| crystal | symmetry | system | method | remark | result |
|---|---|---|---|---|---|
| IrO2 | P42/mnm | interstitial Ta | RPBE on r²SCAN geometries | not checked against measurements | Ta defect formation energy (reference: elemental bulk Ta) 0.32 eV |
| an extra La atom in amorphous Ni60Nb40 | - | relaxed from the largest voids, mean over sites | r²SCAN | not checked against measurements; a learned potential made the glass | solution energy with respect to elemental bulk La 1.96 eV |
| palladium silicide | P-62m, hexagonal | Cd_i center | r²SCAN | not checked against measurements | Cd defect formation energy (reference: elemental bulk Cd) 0.64 eV |
| MoC | P-6m2 | Sn on C's site | PBEsol on r²SCAN geometries | not checked against measurements | solution energy of Sn relative to bulk Sn and diamond 8.24 eV |
| isolated Ni atom dissolved in borosilicate glass (B/Si = 4/15) | - | in charge state -1, EF = (E_VBM + E_CBM)/2, averaged over the most favourable site per cell | r²SCAN | not checked against measurements; the glass is a bond-switching model | solution energy with respect to elemental bulk Ni 4.45 eV; solution energy with a gas-phase Ni atom as reference -0.14 eV |
| titanium disilicide | Cmcm, orthorhombic | Co_Si center, lowest of the nonequivalent sites, elemental-reference or zero-vacancy-energy bounds for the rich limits, equilibrium with other compounds disregarded | r²SCAN | not checked against measurements | Co impurity formation energy in the Ti-rich limit, referenced to bulk Co -0.67 eV; Co impurity formation energy in the Si-rich limit, referenced to bulk Co 0.03 eV |
| molybdenum mononitride | Pnma, orthorhombic | C_i center, lowest-energy site, diamond reference for C | RPBE on rescaled r²SCAN geometries | not checked against measurements; the defect's cell may have distorted, which slightly raises its energy | heat of solution without zero-point correction 3.06 eV |
| trinickel aluminide | Pm-3m, cubic | P_i center, lowest-energy site, P coordinated by 6 Ni, relative to gas-phase P2 | RPBE on rescaled r²SCAN geometries | not checked against measurements; run without spin, though r2SCAN would give the crystal moments | heat of solution without zero-point correction -0.43 eV; impurity solution energy after r2SCAN zero-point correction -0.36 eV |